First-principles data

ErCr6Ge6 [Amm2, #38] by r2SCAN -> shortest Ge–Ge bond length 2.54 Å, shortest Cr–Cr bond length 2.55 Å, minimum chromium–germanium bond distance d_min 2.56 Å, minimum erbium–germanium bond distance d_min 2.87 Å
NiPd5Al2 [Pbam, #55] by r2SCAN -> saturation magnetization 0.12 T, DOS spin polarization at E_F -55 %